Calculated properties

DFT-r2SCAN run on ScWC2 [Fd-3m], (100) surface finished: surface energy = 1.32 J/m2
DFT-r2SCAN run on (01-15)-oriented rhombohedral Ba3La4O9 surface [R3] finished: surface energy = 0.76 J/m2
DFT-r2SCAN run on (110)-oriented tetragonal Hf7V9Si8 surface [P4mm] finished: surface energy = 2.54 J/m2
DFT-r2SCAN run on (010)-oriented orthorhombic CaGdSc4O8 surface [Pmn2_1] finished: surface energy = 1.14 J/m2
DFT-PBEsol run on Zr4W3Re5 [R-3m], (01-18) surface finished: surface energy = 3.10 J/m2
DFT-r2SCAN run on Mn2HfAl [Fm-3m], (100) surface finished: surface energy = 1.71 J/m2
r2SCAN+rVV10 run on (101)-oriented monoclinic Ge3F8 surface [P2_1/c] finished: surface energy = 0.19 J/m2
DFT-r2SCAN run on SnGe15Si8 [P-42m], (100) surface (remark: may be polar) finished: surface energy = 1.33 J/m2
r2SCAN+rVV10 run on CsZrTe2 [R-3m], (11-23) surface finished: surface energy = 0.39 J/m2
DFT-r2SCAN run on (100)-oriented monoclinic Ca2GaNbO6 surface [P2_1/c] finished: surface energy = 1.33 J/m2
DFT-PBEsol run on (001)-oriented orthorhombic Ba3NTe surface [Cmcm] finished: surface energy = 0.32 J/m2
DFT-r2SCAN run on (0001)-oriented trigonal TiNbIr2B5 surface [P-3m1] finished: surface energy = 2.36 J/m2
DFT-r2SCAN run on (111)-oriented orthorhombic RbK2SeF surface [Pna2_1] finished: surface energy = 0.34 J/m2
DFT-r2SCAN run on Th3NiPt2 [Cmcm], (130) surface, no spin finished: surface energy = 1.26 J/m2
DFT-r2SCAN run on (061)-oriented orthorhombic Fe2GaB2 surface [Cmmm] finished: surface energy = 1.77 J/m2
DFT-r2SCAN run on PdSn2 [P4/mbm], (111) surface finished: surface energy = 0.63 J/m2
DFT-r2SCAN run on (10-11)-oriented rhombohedral NaBa3CaB3N6 surface [R-3m] finished: surface energy = 0.90 J/m2
DFT-r2SCAN run on (110)-oriented thiospinel CuRh2S4 surface finished: surface energy = 0.96 J/m2
DFT-r2SCAN run on (001)-oriented tetragonal LaV2CP2 surface [P4/mmm] finished: surface energy = 1.08 J/m2
r2SCAN+rVV10 run on pirquitasite (silver zinc tin sulfide) [I-4], (213) surface plane (remark: may be polar) finished: surface energy = 0.67 J/m2
DFT-r2SCAN run on (110)-oriented tetragonal Ba10CuB5N12 surface [P4/mmm] (remark: perhaps lowered by a distortion) finished: surface energy = 1.52 J/m2
DFT-r2SCAN run on (10-15)-oriented hexagonal Hf3B4N surface [P6_3/mmc] finished: surface energy = 2.71 J/m2
DFT-r2SCAN run on (11-2)-oriented monoclinic CaLa2ZrO6 surface [P2_1/c] finished: surface energy = 1.11 J/m2
DFT-r2SCAN run on (010)-oriented monoclinic FePd13 surface [C2/m] finished: surface energy = 1.64 J/m2